Relaxed structures from a DFT study of Ti substituting for Si at the coincidence interface of C54 TiSi2(001) with N-terminated wurtzite AlN(000-1)

They can include metastable forms and reference structures, such as a clean host or a free molecule. Learned potentials proposed many of the starting structures, and made any amorphous part.

A periodic cell (Al36N36Si53Ti28), relaxed in r2SCAN with the first 30 atoms held:
153
Lattice="9.5153 0 0 4.7153 8.2648 0 1.3035 1.5472 25.1302" pbc="T T T"
N 5.257 5.02 20.749
N 11.582 5.033 20.733
N 3.676 2.253 20.753
N 8.428 5.037 20.828
N 9.986 7.765 20.846
N 6.824 7.767 20.883
N 6.841 2.275 20.965
N 10.032 2.282 20.958
N 13.161 7.754 20.977
Al 5.184 3.232 21.401
Al 11.701 3.245 21.384
Al 13.188 5.826 21.388
Al 6.824 5.908 21.403
Al 10.04 5.924 21.361
Al 8.422 8.72 21.412
Al 8.44 3.239 21.493
Al 11.546 8.679 21.51
Al 14.779 8.69 21.547
Si 3.765 4.089 23.588
Si 6.241 5.48 23.874
Si 10.752 5.456 23.879
Si 8.463 9.466 23.87
Ti 6.246 2.646 23.952
Ti 10.914 2.659 24.007
Si 8.569 3.918 23.984
Ti 8.534 6.824 24.014
Ti 13.298 6.858 23.999
Si 6.066 8.249 24.015
Si 11.073 8.272 23.987
Si 13.356 9.537 24.123
Ti 10.838 3.198 0.841
Si 3.641 1.811 0.887
Ti 6.073 3.21 0.946
Si 3.732 4.597 0.943
Ti 8.422 7.331 0.935
Si 1.392 0.468 0.95
Si 6.095 0.46 0.99
Si 8.442 1.805 0.997
Si 8.492 4.6 0.959
Si 6.01 5.947 0.98
Si 10.786 5.932 0.989
Ti 13.195 7.327 1.091
Si 3.732 0.49 3.063
Si 8.485 0.486 3.14
Si 1.272 1.832 3.064
Si 6.031 1.823 3.091
Ti 3.683 3.197 3.077
Ti 8.434 3.22 3.107
Si 6.086 4.603 3.107
Si 10.861 4.562 3.074
Si 3.646 5.903 3.148
Si 8.389 5.96 3.096
Ti 6.037 7.35 3.105
Ti 10.813 7.328 3.105
Ti 2.511 1.167 5.22
Ti 7.259 1.175 5.223
Si 9.674 2.537 5.22
Si 4.91 2.579 5.208
Si 2.453 3.865 5.245
Si 7.216 3.913 5.234
Ti 9.625 5.276 5.207
Si 7.269 6.689 5.237
Si 12.025 6.678 5.234
Si 4.826 8.032 5.244
Si 9.574 8.022 5.18
Ti 4.87 5.277 5.266
Ti 4.832 1.157 7.259
Si 9.626 3.913 7.34
Si 9.612 6.693 7.325
Si 11.954 8.054 7.343
Ti 9.622 1.144 7.384
Si 2.523 2.533 7.431
Si 7.257 2.555 7.359
Si 4.801 3.818 7.427
Ti 7.218 5.311 7.386
Ti 12.058 5.3 7.369
Si 4.902 6.716 7.369
Si 7.202 8.065 7.402
Si 5.937 0.624 9.311
Si 10.808 5.995 9.346
Si 8.294 1.764 9.46
Si 8.55 4.673 9.472
Si 6.04 6.123 9.549
Ti 13.211 7.393 9.525
Ti 10.628 3.166 9.557
Ti 6.209 3.422 9.579
Ti 8.427 7.345 9.587
Si 6.125 8.732 9.597
Si 3.852 4.767 9.705
Ti 3.705 2.131 9.86
Ti 11.686 8.717 11.526
Si 9.538 0.802 11.562
Ti 8.367 3.167 11.559
Si 7.296 5.554 11.56
Ti 9.878 5.771 11.584
Si 11.644 3.643 11.719
Si 12.527 6.013 11.714
Si 9.021 8.631 11.738
Si 5.464 2.549 11.789
N 5.281 8.698 13.349
N 6.805 5.906 13.359
N 5.272 3.114 13.511
N 2.143 3.197 13.491
N 3.67 5.928 13.452
N 8.452 8.658 13.493
N 8.456 3.151 13.608
N 11.654 8.628 13.648
N 9.989 5.899 13.658
Al 6.835 7.744 13.924
Al 10.043 2.247 14.022
Al 5.248 4.983 13.959
Al 8.41 4.978 14.043
Al 13.235 7.761 14.043
Al 3.684 2.223 14.053
Al 6.911 2.185 14.08
Al 11.587 5.032 14.095
Al 10.067 7.73 14.077
N 3.685 2.237 15.94
N 10.055 2.23 15.928
N 5.261 4.993 15.879
N 6.827 7.752 15.858
N 13.228 7.752 15.945
N 6.867 2.238 15.977
N 8.4 4.995 15.957
N 11.622 4.998 15.976
N 10.013 7.764 15.979
Al 2.101 3.156 16.5
Al 5.288 3.158 16.477
Al 8.449 3.157 16.496
Al 3.697 5.93 16.489
Al 6.835 5.929 16.47
Al 9.996 5.924 16.464
Al 5.269 8.674 16.519
Al 8.412 8.656 16.478
Al 11.614 8.669 16.502
N 5.285 3.168 18.373
N 8.452 3.162 18.423
N 11.603 3.164 18.383
N 6.84 5.945 18.366
N 10.004 5.933 18.363
N 13.198 5.947 18.377
N 8.403 8.669 18.375
N 11.608 8.683 18.433
N 14.763 8.689 18.434
Al 3.688 2.246 18.892
Al 5.265 5.012 18.894
Al 8.429 5.016 18.923
Al 11.596 5.018 18.867
Al 10.001 7.761 18.933
Al 6.862 2.255 18.991
Al 10.036 2.258 19.009
Al 6.832 7.763 18.979
Al 13.183 7.76 19.014

A periodic cell (Al36N36Si53Ti28), relaxed in r2SCAN with the first 30 atoms held:
153
Lattice="9.5153 0 0 4.7153 8.2648 0 1.3035 1.5472 25.1302" pbc="T T T"
N 5.257 5.02 20.749
N 11.582 5.033 20.733
N 3.676 2.253 20.753
N 8.428 5.037 20.828
N 9.986 7.765 20.846
N 6.824 7.767 20.883
N 6.841 2.275 20.965
N 10.032 2.282 20.958
N 13.161 7.754 20.977
Al 5.184 3.232 21.401
Al 11.701 3.245 21.384
Al 13.188 5.826 21.388
Al 6.824 5.908 21.403
Al 10.04 5.924 21.361
Al 8.422 8.72 21.412
Al 8.44 3.239 21.493
Al 11.546 8.679 21.51
Al 14.779 8.69 21.547
Si 3.765 4.089 23.588
Si 6.241 5.48 23.874
Si 10.752 5.456 23.879
Si 8.463 9.466 23.87
Ti 6.246 2.646 23.952
Ti 10.914 2.659 24.007
Si 8.569 3.918 23.984
Ti 8.534 6.824 24.014
Ti 13.298 6.858 23.999
Si 6.066 8.249 24.015
Si 11.073 8.272 23.987
Si 13.356 9.537 24.123
Ti 10.836 3.171 0.839
Si 1.391 0.44 0.95
Si 3.64 1.781 0.893
Ti 6.069 3.179 0.948
Si 3.728 4.568 0.939
Ti 8.419 7.305 0.94
Si 6.095 0.436 0.994
Si 8.438 1.775 0.998
Si 8.488 4.57 0.957
Si 6.008 5.918 0.98
Si 10.786 5.909 0.987
Ti 13.193 7.301 1.085
Si 8.503 0.447 3.142
Si 3.749 0.455 3.082
Si 1.296 1.791 3.068
Si 6.046 1.786 3.102
Ti 3.714 3.156 3.077
Ti 8.456 3.181 3.106
Si 10.876 4.525 3.062
Si 6.11 4.563 3.102
Si 3.662 5.868 3.128
Si 8.408 5.92 3.094
Ti 6.053 7.311 3.104
Ti 10.819 7.298 3.106
Ti 2.521 1.105 5.238
Ti 7.275 1.108 5.226
Si 4.935 2.519 5.248
Si 9.69 2.468 5.222
Si 2.478 3.806 5.203
Si 7.231 3.844 5.229
Ti 4.881 5.216 5.244
Ti 9.642 5.209 5.204
Si 7.282 6.619 5.231
Si 12.036 6.622 5.198
Si 4.838 7.962 5.249
Si 9.585 7.963 5.217
Si 7.275 2.47 7.347
Ti 12.065 5.222 7.27
Si 9.665 6.589 7.342
Si 12.005 7.952 7.333
Ti 4.835 1.08 7.355
Ti 9.676 1.075 7.386
Si 2.578 2.563 7.423
Si 4.863 3.849 7.431
Si 9.639 3.827 7.351
Ti 7.273 5.244 7.379
Si 4.89 6.591 7.408
Si 7.188 7.938 7.358
Si 10.963 5.747 9.334
Si 10.79 8.659 9.33
Si 8.342 1.703 9.474
Si 8.599 4.626 9.456
Ti 8.389 7.255 9.521
Ti 10.677 2.975 9.593
Ti 6.273 3.229 9.554
Si 5.964 5.916 9.578
Ti 13.175 7.292 9.594
Si 6.045 8.524 9.563
Si 3.517 1.601 9.671
Ti 3.691 4.22 9.854
Si 7.352 5.581 11.547
Si 9.593 0.822 11.571
Ti 8.509 3.207 11.551
Ti 9.914 5.928 11.551
Ti 11.721 8.835 11.563
Si 5.275 2.679 11.711
Si 12.595 5.992 11.744
Si 9.077 8.63 11.704
Si 11.464 3.804 11.793
N 6.792 5.934 13.335
N 5.268 8.73 13.369
N 8.413 8.717 13.441
N 2.095 3.248 13.526
N 5.23 3.157 13.475
N 13.152 5.985 13.505
N 8.434 3.191 13.604
N 11.631 8.731 13.631
N 9.96 5.994 13.68
Al 6.824 7.773 13.914
Al 3.642 2.27 14.049
Al 10.018 2.283 14.043
Al 5.224 5.032 13.952
Al 8.407 5.027 14.026
Al 6.876 2.274 14.096
Al 11.542 5.097 14.109
Al 10.04 7.808 14.07
Al 13.205 7.822 14.051
N 3.665 2.272 15.935
N 10.03 2.26 15.941
N 5.245 5.026 15.875
N 8.386 5.03 15.95
N 6.814 7.782 15.853
N 13.2 7.797 15.949
N 6.843 2.287 15.981
N 11.597 5.038 15.99
N 9.995 7.821 15.976
Al 5.262 3.197 16.485
Al 8.432 3.197 16.501
Al 11.595 3.192 16.498
Al 6.823 5.958 16.467
Al 9.976 5.969 16.458
Al 13.192 5.966 16.483
Al 5.253 8.703 16.521
Al 8.393 8.693 16.482
Al 11.594 8.716 16.511
N 5.271 3.189 18.376
N 8.441 3.184 18.426
N 11.593 3.183 18.383
N 6.831 5.964 18.364
N 9.992 5.959 18.361
N 13.189 5.969 18.374
N 8.391 8.69 18.377
N 11.597 8.707 18.437
N 14.754 8.706 18.436
Al 3.676 2.264 18.894
Al 5.255 5.032 18.895
Al 8.421 5.037 18.923
Al 11.586 5.038 18.863
Al 9.991 7.78 18.934
Al 6.851 2.276 18.995
Al 10.028 2.275 19.008
Al 6.822 7.779 18.98
Al 13.174 7.778 19.015

A periodic cell (Al36N36Si53Ti28), relaxed in r2SCAN with the first 30 atoms held:
153
Lattice="9.5153 0 0 4.7153 8.2648 0 1.3035 1.5472 25.1302" pbc="T T T"
N 5.257 5.02 20.749
N 11.582 5.033 20.733
N 3.676 2.253 20.753
N 8.428 5.037 20.828
N 9.986 7.765 20.846
N 6.824 7.767 20.883
N 6.841 2.275 20.965
N 10.032 2.282 20.958
N 13.161 7.754 20.977
Al 5.184 3.232 21.401
Al 11.701 3.245 21.384
Al 13.188 5.826 21.388
Al 6.824 5.908 21.403
Al 10.04 5.924 21.361
Al 8.422 8.72 21.412
Al 8.44 3.239 21.493
Al 11.546 8.679 21.51
Al 14.779 8.69 21.547
Si 3.765 4.089 23.588
Si 6.241 5.48 23.874
Si 10.752 5.456 23.879
Si 8.463 9.466 23.87
Ti 6.246 2.646 23.952
Ti 10.914 2.659 24.007
Si 8.569 3.918 23.984
Ti 8.534 6.824 24.014
Ti 13.298 6.858 23.999
Si 6.066 8.249 24.015
Si 11.073 8.272 23.987
Si 13.356 9.537 24.123
Ti 10.901 3.287 0.839
Si 1.454 0.56 0.939
Si 3.705 1.898 0.902
Si 3.792 4.689 0.939
Si 8.557 4.698 0.95
Ti 8.484 7.427 0.937
Si 6.159 0.555 0.989
Si 8.51 1.9 0.995
Ti 6.141 3.304 0.951
Si 6.072 6.044 0.981
Si 10.845 6.032 0.997
Ti 13.26 7.425 1.085
Si 3.859 0.604 3.071
Si 8.609 0.599 3.128
Si 1.398 1.939 3.062
Si 6.149 1.934 3.104
Ti 3.807 3.309 3.079
Ti 8.55 3.332 3.095
Si 6.211 4.722 3.105
Si 10.976 4.674 3.07
Si 3.767 6.02 3.146
Si 8.507 6.07 3.105
Ti 10.926 7.449 3.122
Ti 6.165 7.458 3.099
Ti 2.671 1.34 5.229
Ti 7.435 1.347 5.218
Si 5.077 2.745 5.226
Si 9.841 2.739 5.195
Si 2.62 4.057 5.237
Si 7.378 4.08 5.233
Ti 9.791 5.469 5.214
Si 12.187 6.837 5.23
Si 7.45 6.875 5.241
Si 4.997 8.189 5.215
Si 9.733 8.214 5.237
Ti 5.03 5.459 5.259
Ti 9.859 1.34 7.286
Si 9.807 6.875 7.344
Si 12.219 8.229 7.323
Ti 5.01 1.401 7.356
Si 2.681 2.717 7.416
Si 7.484 2.739 7.355
Si 5.022 4.079 7.398
Si 9.825 4.11 7.359
Ti 7.431 5.479 7.38
Ti 12.229 5.489 7.377
Si 5.122 6.923 7.386
Si 7.361 8.23 7.465
Si 6.349 0.815 9.276
Si 8.869 2.112 9.37
Si 8.721 4.793 9.463
Si 6.274 6.401 9.536
Si 11.072 6.444 9.454
Ti 6.361 3.591 9.556
Ti 11.152 3.797 9.564
Si 4.054 5.005 9.57
Ti 8.73 7.476 9.582
Ti 13.468 7.686 9.568
Si 4.014 2.492 9.713
Ti 1.884 1 9.856
Si 7.313 5.507 11.535
Ti 11.483 8.344 11.519
Ti 8.39 3.16 11.574
Ti 9.92 5.617 11.565
Si 12.529 5.953 11.574
Si 9.572 0.729 11.725
Si 5.569 2.445 11.713
Si 8.764 8.765 11.683
Si 10.949 2.781 11.791
N 6.753 5.847 13.328
N 5.196 3.017 13.438
N 3.587 5.757 13.37
N 1.986 2.997 13.514
N 5.117 8.556 13.496
N 8.35 8.599 13.46
N 9.934 5.805 13.612
N 11.518 8.505 13.615
N 8.312 3.07 13.663
Al 5.198 4.884 13.905
Al 6.733 7.666 13.943
Al 3.604 2.152 14.046
Al 8.337 4.898 14.03
Al 11.518 4.874 14.031
Al 13.088 7.598 14.046
Al 6.8 2.076 14.075
Al 9.867 2.129 14.106
Al 9.944 7.628 14.08
N 5.208 4.923 15.845
N 3.624 2.175 15.932
N 8.342 4.935 15.95
N 11.559 4.907 15.931
N 6.764 7.689 15.869
N 13.128 7.654 15.945
N 6.784 2.15 15.975
N 9.958 2.153 15.986
N 9.927 7.688 15.971
Al 5.225 3.097 16.474
Al 8.363 3.096 16.499
Al 11.544 3.081 16.496
Al 3.632 5.838 16.476
Al 9.944 5.847 16.456
Al 6.779 5.867 16.464
Al 5.184 8.589 16.518
Al 8.345 8.598 16.488
Al 11.535 8.591 16.509
N 5.248 3.134 18.369
N 8.403 3.127 18.427
N 11.565 3.123 18.382
N 6.806 5.907 18.361
N 9.975 5.89 18.357
N 13.162 5.894 18.365
N 8.367 8.635 18.38
N 11.566 8.64 18.434
N 14.718 8.638 18.436
Al 3.655 2.215 18.893
Al 5.235 4.977 18.895
Al 8.397 4.982 18.922
Al 11.565 4.977 18.871
Al 9.966 7.723 18.936
Al 6.824 2.22 18.993
Al 9.997 2.22 19.001
Al 6.796 7.729 18.979
Al 13.145 7.716 19.012

A periodic cell (Al36N36Si53Ti28), relaxed in r2SCAN with the first 30 atoms held:
153
Lattice="9.5153 0 0 4.7153 8.2648 0 1.3035 1.5472 25.1302" pbc="T T T"
N 5.257 5.02 20.749
N 11.582 5.033 20.733
N 3.676 2.253 20.753
N 8.428 5.037 20.828
N 9.986 7.765 20.846
N 6.824 7.767 20.883
N 6.841 2.275 20.965
N 10.032 2.282 20.958
N 13.161 7.754 20.977
Al 5.184 3.232 21.401
Al 11.701 3.245 21.384
Al 13.188 5.826 21.388
Al 6.824 5.908 21.403
Al 10.04 5.924 21.361
Al 8.422 8.72 21.412
Al 8.44 3.239 21.493
Al 11.546 8.679 21.51
Al 14.779 8.69 21.547
Si 3.765 4.089 23.588
Si 6.241 5.48 23.874
Si 10.752 5.456 23.879
Si 8.463 9.466 23.87
Ti 6.246 2.646 23.952
Ti 10.914 2.659 24.007
Si 8.569 3.918 23.984
Ti 8.534 6.824 24.014
Ti 13.298 6.858 23.999
Si 6.066 8.249 24.015
Si 11.073 8.272 23.987
Si 13.356 9.537 24.123
Ti 10.765 3.075 0.847
Si 3.573 1.681 0.881
Ti 5.995 3.072 0.948
Si 3.659 4.47 0.947
Ti 8.347 7.199 0.935
Si 1.326 0.341 0.954
Si 6.03 0.323 1.001
Si 8.369 1.666 0.994
Si 8.412 4.466 0.958
Si 5.937 5.809 0.973
Si 10.716 5.81 0.982
Ti 13.125 7.195 1.088
Si 3.623 0.327 3.079
Si 1.163 1.666 3.067
Si 5.921 1.658 3.099
Ti 3.581 3.032 3.075
Ti 8.33 3.058 3.099
Si 5.973 4.44 3.104
Si 10.749 4.408 3.073
Si 3.525 5.741 3.135
Si 8.275 5.796 3.082
Ti 5.915 7.192 3.1
Ti 10.695 7.166 3.122
Si 8.375 0.324 3.156
Ti 2.347 0.906 5.23
Ti 7.098 0.898 5.238
Si 4.752 2.309 5.244
Si 9.512 2.282 5.223
Si 2.299 3.624 5.215
Si 7.052 3.625 5.208
Ti 9.453 5.023 5.196
Si 7.101 6.446 5.202
Si 9.409 7.791 5.212
Ti 4.707 5.026 5.259
Si 11.867 6.414 5.254
Si 4.646 7.756 5.261
Si 9.399 3.63 7.338
Ti 7.017 5.033 7.282
Si 9.385 6.394 7.316
Ti 4.657 0.871 7.375
Ti 9.448 0.889 7.384
Si 2.341 2.282 7.385
Si 7.059 2.259 7.367
Si 4.681 3.642 7.423
Ti 11.87 4.958 7.366
Si 6.957 7.716 7.377
Si 11.798 7.75 7.36
Si 4.721 6.404 7.491
Si 8.013 4.249 9.347
Si 10.526 5.554 9.291
Si 3.301 1.367 9.547
Si 8.152 1.57 9.466
Si 10.525 8.183 9.456
Ti 5.71 2.563 9.55
Ti 10.515 2.783 9.552
Ti 8.132 6.952 9.562
Ti 12.862 7.147 9.602
Si 5.806 8.224 9.551
Si 3.355 3.881 9.756
Ti 5.511 5.354 9.878
Si 9.569 0.861 11.541
Ti 10.137 6.307 11.546
Ti 6.952 0.767 11.576
Ti 8.497 3.214 11.55
Si 9.056 8.669 11.559
Si 11.302 3.912 11.725
Si 7.34 5.637 11.722
Si 12.88 5.857 11.699
Si 5.978 3.555 11.796
N 5.323 8.798 13.338
N 2.165 3.344 13.447
N 8.49 8.888 13.353
N 5.385 3.374 13.503
N 3.742 6.04 13.483
N 6.96 6.074 13.495
N 10.098 6.123 13.649
N 11.688 8.843 13.602
N 8.59 3.293 13.652
Al 6.92 7.92 13.921
Al 10.128 2.349 14.038
Al 3.767 2.433 13.953
Al 10.09 7.944 14.039
Al 13.257 7.904 14.017
Al 7.002 2.4 14.083
Al 8.561 5.125 14.064
Al 5.352 5.193 14.053
Al 11.642 5.171 14.095
N 10.117 2.32 15.939
N 3.75 2.37 15.871
N 5.319 5.131 15.939
N 6.888 7.886 15.858
N 13.254 7.865 15.924
N 6.921 2.365 15.975
N 8.486 5.111 15.973
N 11.671 5.108 15.975
N 10.05 7.91 15.953
Al 2.159 3.257 16.484
Al 5.335 3.273 16.476
Al 8.516 3.265 16.492
Al 3.733 6.044 16.502
Al 6.913 6.05 16.474
Al 10.057 6.055 16.464
Al 5.311 8.769 16.517
Al 8.458 8.794 16.47
Al 11.651 8.792 16.499
N 5.311 3.229 18.371
N 8.486 3.225 18.421
N 11.639 3.225 18.372
N 6.879 6.012 18.371
N 10.04 6.008 18.363
N 13.222 6.016 18.385
N 8.432 8.741 18.367
N 14.787 8.744 18.433
N 11.634 8.75 18.43
Al 3.714 2.306 18.897
Al 5.294 5.072 18.889
Al 8.462 5.075 18.92
Al 11.623 5.076 18.867
Al 10.025 7.824 18.935
Al 6.889 2.316 18.99
Al 10.065 2.311 19.002
Al 6.858 7.821 18.979
Al 13.204 7.818 19.02

A periodic cell (Al36N36Si53Ti28), relaxed in r2SCAN with the first 30 atoms held:
153
Lattice="9.5153 0 0 4.7153 8.2648 0 1.3035 1.5472 25.1302" pbc="T T T"
N 5.257 5.02 20.749
N 11.582 5.033 20.733
N 3.676 2.253 20.753
N 8.428 5.037 20.828
N 9.986 7.765 20.846
N 6.824 7.767 20.883
N 6.841 2.275 20.965
N 10.032 2.282 20.958
N 13.161 7.754 20.977
Al 5.184 3.232 21.401
Al 11.701 3.245 21.384
Al 13.188 5.826 21.388
Al 6.824 5.908 21.403
Al 10.04 5.924 21.361
Al 8.422 8.72 21.412
Al 8.44 3.239 21.493
Al 11.546 8.679 21.51
Al 14.779 8.69 21.547
Si 3.765 4.089 23.588
Si 6.241 5.48 23.874
Si 10.752 5.456 23.879
Si 8.463 9.466 23.87
Ti 6.246 2.646 23.952
Ti 10.914 2.659 24.007
Si 8.569 3.918 23.984
Ti 8.534 6.824 24.014
Ti 13.298 6.858 23.999
Si 6.066 8.249 24.015
Si 11.073 8.272 23.987
Si 13.356 9.537 24.123
Ti 10.833 3.204 0.841
Si 3.633 1.817 0.883
Ti 6.069 3.217 0.946
Si 3.726 4.604 0.942
Ti 8.419 7.338 0.936
Si 1.387 0.475 0.952
Si 6.093 0.468 0.99
Si 8.438 1.813 0.997
Si 8.488 4.605 0.96
Si 10.783 5.943 0.986
Si 6.006 5.954 0.978
Ti 13.192 7.337 1.087
Si 3.711 0.5 3.069
Si 8.461 0.493 3.14
Si 1.25 1.843 3.067
Si 6.006 1.832 3.093
Ti 3.667 3.204 3.071
Ti 8.411 3.228 3.11
Si 6.068 4.611 3.105
Si 10.83 4.573 3.065
Si 3.624 5.915 3.133
Si 8.369 5.966 3.094
Ti 10.783 7.343 3.105
Ti 6.014 7.357 3.105
Ti 2.486 1.177 5.222
Ti 7.237 1.196 5.22
Si 4.891 2.591 5.217
Si 9.646 2.558 5.229
Si 2.434 3.899 5.2
Si 7.188 3.923 5.24
Ti 4.843 5.295 5.249
Ti 9.603 5.293 5.209
Si 7.245 6.691 5.232
Si 11.999 6.697 5.212
Si 4.805 8.045 5.243
Si 9.549 8.046 5.2
Ti 4.761 1.188 7.314
Ti 11.99 5.322 7.318
Si 9.565 6.701 7.338
Si 11.924 8.064 7.309
Ti 9.594 1.163 7.383
Si 2.469 2.605 7.36
Si 7.198 2.573 7.377
Si 4.76 3.894 7.403
Si 9.565 3.934 7.359
Ti 7.182 5.318 7.396
Si 4.85 6.722 7.371
Si 7.149 8.018 7.36
Si 10.781 5.994 9.346
Si 10.7 8.833 9.31
Si 3.47 1.789 9.524
Si 8.274 1.833 9.466
Ti 10.678 3.191 9.527
Si 8.472 4.645 9.489
Ti 13.134 7.442 9.507
Ti 6.045 3.368 9.591
Si 3.687 4.719 9.587
Si 5.954 6.093 9.578
Ti 8.384 7.341 9.588
Si 6.012 8.627 9.565
Ti 2.875 3.271 11.543
Ti 11.701 8.849 11.507
Si 9.6 0.87 11.569
Ti 8.353 3.176 11.59
Si 7.263 5.578 11.565
Ti 9.846 5.677 11.574
Si 12.537 5.947 11.626
Si 8.97 8.77 11.721
Si 5.413 2.622 11.882
N 5.291 8.686 13.344
N 3.693 5.906 13.409
N 6.821 5.902 13.372
N 2.2 3.119 13.515
N 8.476 8.63 13.5
N 5.338 3.108 13.64
N 8.481 3.139 13.616
N 10.014 5.883 13.604
N 11.654 8.625 13.605
Al 6.848 7.738 13.929
Al 10.1 2.246 14.012
Al 5.267 4.986 13.987
Al 8.426 4.971 14.043
Al 11.619 4.96 14.019
Al 13.24 7.741 14.011
Al 3.722 2.192 14.122
Al 6.95 2.171 14.127
Al 10.084 7.706 14.076
N 10.067 2.217 15.931
N 5.276 4.994 15.901
N 11.636 4.984 15.936
N 6.842 7.745 15.863
N 13.234 7.74 15.924
N 3.717 2.212 15.993
N 6.901 2.216 16.008
N 8.419 4.989 15.953
N 10.032 7.747 15.973
Al 2.116 3.146 16.484
Al 5.314 3.15 16.486
Al 8.477 3.147 16.504
Al 3.698 5.919 16.478
Al 6.851 5.925 16.476
Al 10.024 5.905 16.458
Al 8.429 8.635 16.496
Al 11.632 8.65 16.515
Al 5.275 8.664 16.512
N 5.3 3.164 18.382
N 8.464 3.159 18.43
N 11.612 3.16 18.378
N 6.852 5.94 18.37
N 10.016 5.924 18.359
N 13.201 5.941 18.371
N 8.415 8.655 18.387
N 11.616 8.672 18.44
N 14.768 8.68 18.432
Al 3.697 2.241 18.885
Al 5.272 5.008 18.891
Al 8.439 5.012 18.924
Al 11.605 5.01 18.868
Al 10.01 7.75 18.937
Al 6.872 2.25 18.991
Al 10.048 2.253 19.005
Al 6.838 7.757 18.98
Al 13.191 7.752 19.016

A periodic cell (Al36N36Si53Ti28), relaxed in r2SCAN with the first 30 atoms held:
153
Lattice="9.5153 0 0 4.7153 8.2648 0 1.3035 1.5472 25.1302" pbc="T T T"
N 5.257 5.02 20.749
N 11.582 5.033 20.733
N 3.676 2.253 20.753
N 8.428 5.037 20.828
N 9.986 7.765 20.846
N 6.824 7.767 20.883
N 6.841 2.275 20.965
N 10.032 2.282 20.958
N 13.161 7.754 20.977
Al 5.184 3.232 21.401
Al 11.701 3.245 21.384
Al 13.188 5.826 21.388
Al 6.824 5.908 21.403
Al 10.04 5.924 21.361
Al 8.422 8.72 21.412
Al 8.44 3.239 21.493
Al 11.546 8.679 21.51
Al 14.779 8.69 21.547
Si 3.765 4.089 23.588
Si 6.241 5.48 23.874
Si 10.752 5.456 23.879
Si 8.463 9.466 23.87
Ti 6.246 2.646 23.952
Ti 10.914 2.659 24.007
Si 8.569 3.918 23.984
Ti 8.534 6.824 24.014
Ti 13.298 6.858 23.999
Si 6.066 8.249 24.015
Si 11.073 8.272 23.987
Si 13.356 9.537 24.123
Ti 10.841 3.166 0.839
Si 1.395 0.435 0.947
Si 3.646 1.777 0.891
Ti 6.073 3.177 0.945
Si 3.735 4.566 0.936
Ti 8.423 7.298 0.936
Si 6.096 0.428 0.989
Si 8.443 1.773 0.998
Si 8.492 4.565 0.956
Si 6.011 5.914 0.981
Si 10.789 5.902 0.986
Ti 13.196 7.297 1.085
Si 3.77 0.445 3.066
Si 8.524 0.444 3.137
Si 1.313 1.788 3.065
Si 6.075 1.779 3.089
Ti 3.729 3.153 3.07
Ti 8.478 3.177 3.108
Si 10.899 4.519 3.063
Si 6.131 4.556 3.103
Si 3.684 5.863 3.131
Si 8.429 5.915 3.093
Ti 6.076 7.307 3.103
Ti 10.848 7.286 3.103
Ti 2.549 1.093 5.219
Ti 7.297 1.099 5.222
Si 4.953 2.49 5.2
Si 9.716 2.465 5.226
Si 2.5 3.801 5.21
Si 7.257 3.831 5.237
Ti 4.905 5.213 5.244
Ti 9.664 5.197 5.198
Si 7.303 6.611 5.23
Si 12.062 6.604 5.215
Si 4.863 7.964 5.242
Si 9.612 7.951 5.192
Ti 4.901 1.065 7.299
Ti 12.129 5.203 7.323
Si 9.688 6.588 7.304
Si 12.051 7.954 7.336
Ti 9.712 1.075 7.391
Si 2.615 2.491 7.389
Si 7.338 2.456 7.357
Si 4.915 3.779 7.356
Si 9.697 3.823 7.364
Ti 7.298 5.23 7.383
Si 4.943 6.643 7.368
Si 7.242 7.939 7.363
Si 10.901 5.836 9.33
Si 10.821 8.674 9.319
Si 8.427 1.74 9.481
Ti 6.23 3.208 9.514
Si 3.913 4.601 9.508
Si 8.617 4.56 9.462
Ti 8.475 7.216 9.514
Si 3.691 1.688 9.563
Ti 10.846 3.044 9.58
Si 6.079 6.035 9.558
Ti 13.221 7.314 9.586
Si 6.137 8.567 9.59
Ti 4.555 3.146 11.502
Ti 9.892 5.739 11.533
Ti 11.752 8.942 11.543
Si 9.63 0.806 11.571
Ti 8.523 3.202 11.572
Si 7.287 5.509 11.571
Si 9.044 8.73 11.614
Si 12.653 5.834 11.722
Si 11.542 3.657 11.893
N 6.785 5.942 13.356
N 5.246 8.731 13.38
N 8.403 8.732 13.407
N 5.175 3.226 13.498
N 13.136 5.994 13.506
N 8.405 3.191 13.608
N 9.961 5.993 13.625
N 11.589 8.745 13.564
N 11.537 3.237 13.663
Al 6.818 7.784 13.909
Al 6.79 2.32 14.049
Al 5.212 5.048 14.001
Al 8.396 5.034 14.031
Al 10.007 7.815 14.045
Al 13.17 7.832 14.033
Al 3.634 2.283 14.076
Al 9.964 2.269 14.091
Al 11.528 5.102 14.134
N 8.38 5.039 15.95
N 5.23 5.055 15.914
N 6.801 7.794 15.854
N 13.17 7.81 15.934
N 3.648 2.27 15.962
N 6.815 2.292 15.957
N 9.992 2.256 15.977
N 11.581 5.057 16.009
N 9.977 7.822 15.954
Al 5.244 3.207 16.479
Al 8.4 3.198 16.502
Al 11.571 3.196 16.496
Al 6.815 5.973 16.475
Al 9.963 5.979 16.473
Al 13.174 5.985 16.497
Al 8.378 8.697 16.488
Al 11.57 8.729 16.503
Al 14.746 8.702 16.526
N 5.263 3.195 18.376
N 8.423 3.189 18.427
N 11.581 3.188 18.385
N 6.827 5.97 18.37
N 9.981 5.966 18.369
N 13.178 5.979 18.384
N 8.384 8.69 18.381
N 11.584 8.713 18.432
N 14.743 8.704 18.44
Al 3.667 2.269 18.89
Al 5.248 5.037 18.892
Al 8.412 5.04 18.927
Al 11.578 5.042 18.864
Al 9.983 7.786 18.94
Al 6.838 2.282 18.996
Al 10.016 2.279 19.003
Al 6.815 7.782 18.983
Al 13.162 7.784 19.019
